Calculated properties

HSE06 on r2SCAN geometries run on InGaZnO4 (amorphous, low density, 5.24 g/cm³), In atom (neighbours O at 2.02, 2.06, 2.14, 2.18 and 2.31 Å; nearest metal Ga at 3.02 Å; 4.73 Å from the defect) at an O vacancy (charge +1; the missing O was bonded to 2 Ga and 1 Zn; nearest metals Ga at 1.8 Å, Zn at 2.1 Å, Ga at 2.7 Å, Zn at 3.1 Å and Zn at 3.6 Å) (remark: not checked against measurements; a learned potential made the glass; this method's Ga and In couplings were 30 to 70% too small in two measured radicals; the isotropic part lacks core polarization; this form is never the stable one in HSE06) finished: isotropic ¹¹⁵In hyperfine coupling = 39.8 MHz, principal ¹¹⁵In hyperfine value (smallest in size) = 37.8 MHz, principal ¹¹⁵In hyperfine value (middle in size) = 38.4 MHz, principal ¹¹⁵In hyperfine value (largest in size) = 43.3 MHz
HSE06 on r2SCAN geometries run on a-InZnO (In:Zn = 1:1), In atom (neighbours O at 2.08, 2.15, 2.16, 2.20, 2.23 and 2.28 Å; nearest metal In at 3.18 Å; 4.67 Å from the defect) at an O vacancy (charge +1; the missing O was bonded to 1 In and 3 Zn; nearest metals In at 1.8 Å, Zn at 1.9 Å, Zn at 2.2 Å, Zn at 2.6 Å and Zn at 3.3 Å) (remark: not checked against measurements; a learned potential made the glass; it may ionize in a larger cell; this method's Ga and In couplings were 30 to 70% too small in two measured radicals; the isotropic part lacks core polarization; this form is never the stable one in HSE06) finished: isotropic ¹¹⁵In hyperfine coupling = 75.3 MHz, principal ¹¹⁵In hyperfine value (smallest in size) = 71.1 MHz, principal ¹¹⁵In hyperfine value (middle in size) = 71.9 MHz, principal ¹¹⁵In hyperfine value (largest in size) = 83.0 MHz
DFT (r2SCAN) run on a-InZnO (In:Zn = 2:1), In atom (neighbours O at 2.07, 2.13, 2.15, 2.23 and 2.24 Å; nearest metal Zn at 3.03 Å; 2.29 Å from the defect) at an O vacancy (charge +1; the missing O was bonded to 3 In; nearest metals In at 1.8 Å, In at 2.3 Å, In at 3.4 Å, In at 3.6 Å and In at 3.7 Å) (remark: not checked against measurements; a learned potential made the glass; it may ionize in a larger cell; this method's Ga and In couplings were 30 to 70% too small in two measured radicals; the isotropic part lacks core polarization; this form is never the stable one in HSE06) finished: isotropic ¹¹⁵In hyperfine coupling = 636 MHz, principal ¹¹⁵In hyperfine value (smallest in size) = 603 MHz, principal ¹¹⁵In hyperfine value (middle in size) = 606 MHz, principal ¹¹⁵In hyperfine value (largest in size) = 699 MHz
HSE06 on r2SCAN geometries run on amorphous 3:1:1 indium-gallium-zinc oxide, In atom (neighbours O at 2.02, 2.05, 2.09 and 2.14 Å; nearest metal In at 3.14 Å; 2.15 Å from the defect) at an O vacancy (charge +1; the missing O was bonded to 4 In; nearest metals In at 2.2 Å, In at 2.2 Å, In at 2.3 Å, In at 2.3 Å and Ga at 3.8 Å) (remark: not checked against measurements; a learned potential made the glass; it may ionize in a larger cell; this method's Ga and In couplings were 30 to 70% too small in two measured radicals; the isotropic part lacks core polarization; this form is never the stable one in HSE06) finished: isotropic ¹¹⁵In hyperfine coupling = 108 MHz, principal ¹¹⁵In hyperfine value (smallest in size) = 101 MHz, principal ¹¹⁵In hyperfine value (middle in size) = 102 MHz, principal ¹¹⁵In hyperfine value (largest in size) = 121 MHz